Simulation summary

## Al2VO5 (C2/c)
r2SCAN+U results
heat of formation: -3.01 eV/atom

## Hf2Pt3Cu (P4mm)
r2SCAN results
heat of formation: -1.02 eV/atom

## V5Si3 (I4/mcm)
r2SCAN results
heat of formation: -0.62 eV/atom
experiment: formation enthalpy -462.2 kJ/mol (tetragonal)

## InGeSe (R-3m)
r2SCAN+rVV10 results
heat of formation: -0.43 eV/atom

## MgGa2Te2S2 (R-3m)
r2SCAN+rVV10 results
heat of formation: -0.87 eV/atom

## Cr2Te3 (P-31c)
r2SCAN results
heat of formation: -0.46 eV/atom

## ZrNbP (Pnma)
r2SCAN results
heat of formation: -1.20 eV/atom

## Hf2Zr2O (P-3)
r2SCAN results
heat of formation: -1.21 eV/atom

## La2Co2O3Se2 (I4/mmm)
r2SCAN results
heat of formation: -2.18 eV/atom

## NbMnSi (P-62m)
r2SCAN results
heat of formation: -0.60 eV/atom

## Ti3SnO8 (Cmmm)
r2SCAN results
heat of formation: -2.93 eV/atom

## KCa(CO3)F (P-6m2)
r2SCAN results
heat of formation: -2.62 eV/atom

## FeB-type TiSi (Pnma)
r2SCAN results
heat of formation: -0.80 eV/atom
experiment: formation enthalpy -164.6 kJ/mol (298 K)

## Cu2NiTeO6 (I212121)
r2SCAN+U+rVV10 results
heat of formation: -1.06 eV/atom

## Ni (Fm-3m), spin polarisation off
r2SCAN results
heat of formation: 0.12 eV/atom

## SrZn2P2 (P-3m1)
r2SCAN results
heat of formation: -0.84 eV/atom

## Li2MgSiS4 (Pmn21)
HSE06 results
heat of formation: -1.29 eV/atom

## CuAl2Cr3S8 (R3m)
r2SCAN results
heat of formation: -1.10 eV/atom

## La6TcO12 (R-3)
r2SCAN results
heat of formation: -3.28 eV/atom

## K2S3O6 (Pnma)
r2SCAN results
heat of formation: -1.60 eV/atom
experiment: formation enthalpy -1.5812 eV/atom (K5_1 type, 298 K)

## TiTaMo (I4mm)
r2SCAN results
heat of formation: -0.07 eV/atom

## Sr2ScF7 (P21/c)
r2SCAN results
heat of formation: -4.28 eV/atom

## CaIr3B2 (P6/mmm)
r2SCAN results
heat of formation: -0.65 eV/atom

## orthorhombic TeF6
r2SCAN+rVV10 results
heat of formation: -2.22 eV/atom